With TASK, we obtain for a Si vacancy near the interface of amorphous SiO$_2$ on amorphous InGaZnO$_4$ (in the amorphous SiO$_2$, 1.8 Å away from interface 1) (remark: one site in one model; includes a wider rearrangement of the stack; the same calculation in HSE06 missed its lab check) a thermodynamic charge-state transition energy (+2/+1) measured from the valence band top of amorphous InGaZnO$_4$ of 0.21 eV and a thermodynamic charge-state transition energy (+1/0) measured from the valence band top of amorphous InGaZnO$_4$ of 1.62 eV.